First-principles data

According to DFT-LDA, the orthorhombic CrB4(110) surface (space group Immm) (t_film = 7.3 Å) (remark: doubtful: it includes the strain energy of another functional's geometry) has a surface energy of 2.81 J m-2.
At the r2SCAN+rVV10 level, a Hf atom occupying a Ge lattice site (Hf_Ge) (next to 6 S) in trigonal GeSSe (space group P-3m1) (1 of 8 replaced) shows a density of states within about 0.4 eV of the Fermi energy of 0.168 states/eV per atom.
According to GGA-PBE, a Zr atom occupying a Sc lattice site (Zr_Sc) (site 3 of 5) in monoclinic Sc7InN8 (space group P2/m) (14.3% Zr doping) has a calculated max. energy gap near EF of 0.266 eV and a calculated ε(lowest unoccupied) − ε(highest occupied) of 0.000 eV.
According to r2SCAN meta-GGA, Sb substituting for Se (next to 3 W) in TaWS2Se2 (space group P3m1) (1 in 8) (remark: doubtful: it includes the strain energy of another functional's geometry) has a substitutional energy of 2.23 eV.
According to r2SCAN meta-GGA, a Cl atom occupying a Se lattice site (Cl_Se) in rhombohedral Cd3BeS3Se (space group R3m) (1 of 4 replaced) has a calculated max. energy gap near EF of 1.703 eV and a calculated ε(lowest unoccupied) − ε(highest occupied) of 0.000 eV.
At the PBE+D3(BJ) level, a sheet of Bi2BrI5 (space group Cm) (1 layer) shows an energy of cleavage of 0.19 J m-2.
At the GGA-PBEsol level, the (100) surface of orthorhombic LaGaO3 (space group Pnma) (5.5 Å film) shows an ionization potential (IP) of 5.40 eV.
At the GGA-PBE level, the trigonal Al2AsSb(11-20) surface (space group P3m1) (t_film = 8.4 Å) shows a surface energy of 0.47 J m-2.
According to DFT-LDA, a two-dimensional crystal of In3Al2GaS3Se3 (remark: doubtful) has an ionization potential (IP) of 5.95 eV.
At the GGA-PBE level, the monoclinic ZrTa3C4(010) surface (space group P2_1/m) (t_film = 8.0 Å) shows a WF of 3.72 eV.
According to revPBE, tetragonal Ti2RuAl3 (space group I-4m2) has a density of states within about 0.4 eV of the Fermi energy of 0.539 states/eV per atom.
According to GGA-PBEsol, the (110) surface of Heusler ScCu2In (space group Fm-3m) (6.7 Å film) has a surface energy of 1.51 J m-2.